formula  system  functional  remark  result
aqueous [Co(H2O2)(O2)(H2O)4]⁺  octahedral, quintet, ligand bound by 1 O and 1 OH, protonated at O and coordinated O; ligand, in any protonation state: peroxide  B3LYP-D4/C-PCM with no outer waters  a ligand is largely a radical, so the oxidation state is only formal  Co–O(ligand) bond length 2.086 angstrom; bond length from Co to the ligand's OH 2.155 Å; shortest Co–O_w bond distance 2.092 angstrom; longest Co–water bond distance 2.147 angstrom
[Co(H3SiO4)(OH)(H2O)4] (solvent: water)  octahedral, quartet, ligand bound by 1 O, protonated at O ×3; ligand, in any protonation state: silicate  B3LYP-D4/C-PCM with no outer waters  -  Co–O(ligand) bond length 2.042 angstrom; Co–O distance to the hydroxido ligand 2.016 angstrom; shortest Co–O_w bond distance 2.194 angstrom; longest Co–water bond distance 2.229 angstrom